Computed values

Formula; Case; Method; Remark; Result
hydroxylated (-111) surface of monoclinic ZrO2, with 4.5 bridging OH groups per nm²; reaction HfCp2Cl2 → Hf(C5H5)2Cl* + Cl* (HfCp2Cl2 = dichlorobis(cyclopentadienyl)hafnium), 1.33 nm² periodic slab model; r²SCAN+rVV10; -; "Bader charge of the reacting Zr atom at the transition state 2.66 e; Bader charge of the reacting O atom at the transition state -1.31 e; Bader charge of the reacting Hf atom at the transition state 2.33 e; Bader charge of the reacting Cl atom at the transition state -0.75 e"
α-cristobalite SiO2(101) at a hydroxyl coverage of 4.9 nm⁻² (one OH per silanol Si); "reaction O-ZrCl3* + H → O-ZrCl2* + HCl (ligand's removal by a hydrogen atom; following O-H* + ZrCl4 → O-ZrCl3* + HCl; the grafted Zr is bonded to one O and one OH of the surface), computational cell spanning 1.63 nm^2"; r²SCAN+rVV10; charges from the smooth valence density; "Bader charge of the reacting Zr atom at the transition state 2.40 e; Bader charge of the reacting Cl atom at the transition state -0.52 e; Bader charge of the reacting H atom at the transition state 0.05 e"
β-ZrF4(100); ligand transfer F* + Hacac → acac* + HF, which hands acac to a top Zr atom (originally bonded to 6 F), 1.54 nm² cell; r²SCAN+rVV10; -; "Bader charge of the reacting Zr atom at the transition state 2.89 e; Bader charge of the reacting F atom at the transition state -0.72 e; Bader charge of the reacting H atom at the transition state 0.69 e"